DFT results

SnZnSi2O6 (space group #146), lattice fixed to that of SnZnGe2O6 by HSE06 -> optical absorption threshold at 10 per micron 4.386 eV, power reflection coefficient at 589 nm 9.545 %, 589 nm refractive index 1.894, k at 589 nm 0.000, 193 nm refractive index 2.011, k at 193 nm 0.876
Mg4Zn2S3Te3 (space group P3m1), at 3 GPa by r2SCAN -> mean atomic volume 25.0 Å³/atom
CoVO4 (space group #65), -2% equibiaxial strain in (100) by r2SCAN -> longest O bond length in the first coordination shell 1.872 angstrom, out-of-plane strain normal to (100) 0.819 %
ZnSnO3 (space group Amm2) by r2SCAN -> mean atomic volume 16.5 Å³/atom
Ag2Cu4Pt (space group #44) by EAM (force field) (remark: without LO-TO splitting) -> highest optical phonon frequency at Γ 233 cm⁻¹
Na2RuBr6 (space group R-3), on the lattice of Ag2RuBr6 by r2SCAN+rVV10 -> mean nearest-neighbour distance 2.572 angstrom, average distance from the Na site to its 6 nearest neighbors 2.886 angstrom
In5AlN3As3 (space group P3m1), on the lattice of In5AlN3P3 by r2SCAN -> calculated E_gap 0.00 eV
TiBr2Cl (space group Ama2) by LDA+U -> net magnetization 0.07 μB/atom
KRb2Ag3O6 (space group #12), C2/m-type order, 33% pairs of dissimilar atoms by MACE-MPA-0 (machine-learned potential) -> energy relative to the ordered P2/m structure 0.027 meV/atom
TiNbSb (space group I4mm) by HSE06 -> ΘD (elastic) 422.2 K
Y3Cu4Ge4 (space group Immm), +3% uniaxial strain along [001] by PBEsol -> energy relative to the unstrained structure 9.001 meV/atom, uniaxial stress σ (positive in tension) 5.418 GPa
ScWRu (space group #74) by MACE-MPA-0 (machine-learned potential) (remark: without LO-TO splitting) -> highest optical phonon frequency at Γ 240 cm⁻¹